formula & space group & functional & result \\
\hline
MnSnVO6 & P42nm & r²SCAN+U+rVV10 & net spin moment 0.44 μ_B/atom \\
yttrium cobalt selenide (Y2Co2Se5) & P-4m2 & r²SCAN+rVV10 & atomic volume 23.3 Å³/atom \\
TiTaMn2 intermetallic & Fm-3m & DFT-r2SCAN & largest atom-resolved magnetic moment 0.72 Bohr magnetons; magnetic polarization J 0.13 T; abs((N_↑ − N_↓)/(N_↑ + N_↓)) at EF 53 % \\
lanthanum zinc silicide (La3Zn3Si2) & Cmcm & DFT-r2SCAN & bulk modulus B0 62 GPa \\
ordered Ba1.5Sr0.5ScOsO6 & Pn-3m & DFT-r2SCAN & density ρ 7.21 g/cm^3; decomposition energy (negative if stable) 4 meV/atom; cohesive energy (E_coh) 6.10 eV/atom \\
nickel iron selenide (NiFe2Se3) & R-3c & r²SCAN+rVV10 & atomic volume 17.1 Å³/atom \\
manganese ruthenium gallium germanide (MnRu2Ga2Ge) & P4mm & DFT-r2SCAN & atomic volume 13.9 Å³/atom \\
barium zirconium selenide & Pnma & r²SCAN+rVV10 & atomic volume 28.1 Å³/atom \\
MgGaIrO5 & P-1 & DFT-r2SCAN & ΔEf -1.66 eV/atom \\
zirconium tantalum vanadium selenide (ZrTaV2Se6) & P21/m & r²SCAN+rVV10 & atomic volume 21.4 Å³/atom \\
strontium scandium arsenide (SrSc3As3) & R-3c & DFT-r2SCAN & ΔEf -1.33 eV/atom \\
PtIn3 intermetallic & Immm & DFT-r2SCAN & calculated VBM–CBM gap 0.00 eV \\
Sr2NbMoO6 & I4/m & DFT-r2SCAN & atomic volume 13.0 Å³/atom \\
ZrCoPd2 intermetallic & Fm-3m & DFT-r2SCAN & net spin moment 0.00 μ_B/atom \\
scandium gallium oxide (ScGa3O3) & C2/m & DFT-r2SCAN & atomic volume 14.3 Å³/atom \\
Rh(CO2)(CO3) & P-1 & r²SCAN+rVV10 & atomic volume 13.1 Å³/atom \\